Calculated properties

compound & space group & system & functional & remark & result \\
\hline
InGa3Al4As8 & Pm & neutral As-on-Ga antisite (site 2 of 3), 32-atom cell, from the pure elements & DFT (LDA) & doubtful: it includes the strain energy of another functional's geometry & defect formation enthalpy ΔH$_f$ 1.8 eV \\
Tl2HgSnTe4 & I-42m & (100) surface, 8.4 Å film & optB88-vdW & - & electron affinity 4.3 eV \\
RuFeRhGa & No. 216 & - & DFT-r2SCAN & - & second-order elastic constant C$_{12}$ 172.0 GPa; second-order elastic constant C$_{44}$ 134.5 GPa; maximum spin magnetic moment on a single atom 3.324 μ_B; ν (Hill average) 0.290; longitudinal wave speed c$_L$ in a polycrystal 6.060 km s⁻¹; transverse elastic wave velocity in the polycrystal 3.297 km s⁻¹ \\
LaMnSbO6 & P312 & - & vdW-DF-cx & - & maximum spin magnetic moment on a single atom 2.599 μ_B \\
GeSiCSn & No. 6 & Va$_{\mathrm{C}}^{×}$ defect (next to 1 Si), 32-atom supercell, referenced to the pure elements & DFT-r2SCAN & - & defect formation enthalpy ΔH$_f$ 0.0 eV \\
Y$_4$ZnGa$_3$ & No. 44 & (010) surface, 4.3-Å-thick slab & DFT-HSE06 & - & calculated bandgap 0.0 eV \\
La2Ni4GeP3 & P4mm & neutral P-on-Ni antisite (next to 2 Ge and 2 P), 30-atom cell & DFT-r2SCAN & - & mean outward NN displacement Δr around the defect 0.194 Å; greatest distance moved by any host atom 0.482 Å \\
TiAg$_5$ & No. 123 & - & DFT (LDA) & - & DOS within ~0.4 eV of E$_F$ 0.658 states/eV per atom \\